Computed values

When lead on a lattice site in cubic Nb (Im-3m) (1 in 32) is calculated with r²SCAN, the density of electronic states g(E) within roughly 0.4 eV on either side of the Fermi level is 1.231 states/eV per atom. When a neutral osmium vacancy in hcp Os (36-atom cell) is calculated with LAK (remark: doubtful), the density of electronic states g(E) within roughly 0.4 eV on either side of the Fermi level is 0.572 states/eV per atom. We ran PBE on phosphorus on the selenium site (site 2 of 4) in hexagonal tantalum tungsten selenide (TaW3Se8) (P-6m2) (4.17% P) and found that its density of electronic states g(E) within roughly 0.4 eV on either side of the Fermi level is 0.283 states/eV per atom. When boron on the carbon site in hexagonal Li2CSe3 (P63/mcm) (25% B) is calculated with PBE (remark: doubtful), the density of electronic states g(E) within roughly 0.4 eV on either side of the Fermi level is 0.242 states/eV per atom. We ran LAK on a neutral molybdenum-site vacancy (site 1 of 2) in hexagonal tungsten molybdenum nitride (W2Mo3N5) (P-6m2) (40-atom cell) and found that its density of electronic states g(E) within roughly 0.4 eV on either side of the Fermi level is 0.467 states/eV per atom. When Pt2SSe3 (P3m1) is calculated with r²SCAN, the density of electronic states g(E) within roughly 0.4 eV on either side of the Fermi level is 0.192 states/eV per atom. When a neutral Sn vacancy (site 2 of 2) in SnGe3 (P3m1) (32-atom cell) is calculated with PBE (remark: doubtful), the density of electronic states g(E) within roughly 0.4 eV on either side of the Fermi level is 0.240 states/eV per atom. When potassium on the strontium site in tetragonal strontium titanium niobium oxide (Sr2TiNbO6) (I4/m) (1 in 6) is calculated with PBEsol, the density of electronic states g(E) within roughly 0.4 eV on either side of the Fermi level is 0.181 states/eV per atom. When BaReO3 (R-3m) (under +1.5% of biaxial strain in the (111) plane (on the ordered crystal's own axes)) is calculated with PBE, the density of electronic states g(E) within roughly 0.4 eV on either side of the Fermi level is 0.586 states/eV per atom. We ran PBEsol on platinum on the nickel site (next to 3 Si) in hexagonal nickel silicide (Ni7Si4) (P-6m2) (1 in 21) and found that its density of electronic states g(E) within roughly 0.4 eV on either side of the Fermi level is 0.491 states/eV per atom. When germanium on the silicon site (site 1 of 4) in monoclinic titanium iridium silicide (Ti3IrSi4) (Pm) (1 in 16) is calculated with RPBE, the density of electronic states g(E) within roughly 0.4 eV on either side of the Fermi level is 0.560 states/eV per atom. When Zn substituting for Au in Au2Cu (P-3m1) (1 in 18) is calculated with PBEsol, the density of electronic states g(E) within roughly 0.4 eV on either side of the Fermi level is 0.293 states/eV per atom. When antimony on the germanium site (site 4 of 4) in trigonal Sn3SiGe4 (P3m1) (25% Sb) is calculated with PBE, the density of electronic states g(E) within roughly 0.4 eV on either side of the Fermi level is 0.297 states/eV per atom. When a neutral platinum-on-titanium antisite defect in trigonal titanium platinum sulfide (TiPtS4) (P-3m1) (24-atom cell) is calculated with optB86b-vdW (remark: doubtful: the average over energy may be far from the value at the Fermi level itself, and can even change the other way), the density of electronic states g(E) within roughly 0.4 eV on either side of the Fermi level is 0.192 states/eV per atom. When Bi substituting for V in WVS3Se (P3m1) (1 in 4) is calculated with PBE+D3(BJ), the density of electronic states g(E) within roughly 0.4 eV on either side of the Fermi level is 0.352 states/eV per atom, the spin polarisation of the electronic states near the Fermi level is 7.23 %, the total spin magnetic moment of the cell is 1.853 Bohr magnetons and the largest local magnetic moment (spin contribution) is 0.533 Bohr magnetons. When a neutral selenium-on-tungsten antisite defect (site 1 of 2) in orthorhombic tantalum tungsten molybdenum selenide (TaW2MoSe8) (Pmm2) (24-atom cell) is calculated with PBE, the density of electronic states g(E) within roughly 0.4 eV on either side of the Fermi level is 0.256 states/eV per atom. We ran PBEsol on a neutral carbon-on-tin antisite defect in Nb2CSn MAX phase (32-atom cell) and found that its density of electronic states g(E) within roughly 0.4 eV on either side of the Fermi level is 0.469 states/eV per atom. We ran GFN1-xTB (tight binding) on Ge-IV and found that its density of electronic states g(E) within roughly 0.4 eV on either side of the Fermi level is 0.206 states/eV per atom. We ran PBEsol on palladium on the platinum site in tetragonal PtNiAl2 intermetallic (I4/mmm) (1 in 8) and found that its density of electronic states g(E) within roughly 0.4 eV on either side of the Fermi level is 0.410 states/eV per atom. When a neutral germanium-site vacancy (6-fold site) in orthorhombic hafnium germanide (HfGe2) (Cmcm) (30-atom cell) is calculated with optB88-vdW, the density of electronic states g(E) within roughly 0.4 eV on either side of the Fermi level is 0.273 states/eV per atom. We ran optB88-vdW on orthorhombic hafnium zirconium titanium nitride (HfZrTi2N2) (Cmmm) and found that its density of electronic states g(E) within roughly 0.4 eV on either side of the Fermi level is 0.525 states/eV per atom. When rhombohedral Zr3CN (R3c) is calculated with PBE, the density of electronic states g(E) within roughly 0.4 eV on either side of the Fermi level is 0.622 states/eV per atom. We ran GFN1-xTB (tight binding) on a neutral silicon-site vacancy (site 1 of 4) in orthorhombic GeSi4C (Imm2) (30-atom cell) and found that its density of electronic states g(E) within roughly 0.4 eV on either side of the Fermi level is 0.174 states/eV per atom. When a neutral hafnium-on-titanium antisite defect in cubic hafnium titanium nitride (Hf3TiN4) (Pm-3m) (32-atom cell) is calculated with r²SCAN, the density of electronic states g(E) within roughly 0.4 eV on either side of the Fermi level is 0.318 states/eV per atom. When rhombohedral platinum bismuth antimonide (PtBiSb) (R3) is calculated with r²SCAN, the density of electronic states g(E) within roughly 0.4 eV on either side of the Fermi level is 0.239 states/eV per atom. We ran GFN1-xTB (tight binding) on P substituting for Si (next to 1 C) in CSi3 (R3m) (1 in 21) and found that its density of electronic states g(E) within roughly 0.4 eV on either side of the Fermi level is 0.150 states/eV per atom. When orthorhombic nickel tin bismuth antimonide (Ni6Sn2BiSb) (Pmm2) is calculated with revPBE, the density of electronic states g(E) within roughly 0.4 eV on either side of the Fermi level is 0.511 states/eV per atom. When monoclinic LiCo2S2O2 (Cm) is calculated with PBEsol, the density of electronic states g(E) within roughly 0.4 eV on either side of the Fermi level is 0.575 states/eV per atom. We ran WC on orthorhombic vanadium chromium boride (VCrB4) (Immm) and found that its density of electronic states g(E) within roughly 0.4 eV on either side of the Fermi level is 0.489 states/eV per atom. When Cl substituting for Se (next to 3 Ta) in TaMoSe4 (P-6m2) (1 in 16) is calculated with optB86b-vdW, the density of electronic states g(E) within roughly 0.4 eV on either side of the Fermi level is 0.251 states/eV per atom. We ran PW91 on a neutral nitrogen self-interstitial in hexagonal vanadium molybdenum nitride (VMoN2) (P-6m2) (32-atom cell) and found that its density of electronic states g(E) within roughly 0.4 eV on either side of the Fermi level is 0.478 states/eV per atom. When a neutral Ti-on-Ag antisite in Ti2Ag (I4/mmm) (under +2% of biaxial strain in the (001) plane, 27-atom cell) is calculated with LDA, the density of electronic states g(E) within roughly 0.4 eV on either side of the Fermi level is 0.901 states/eV per atom.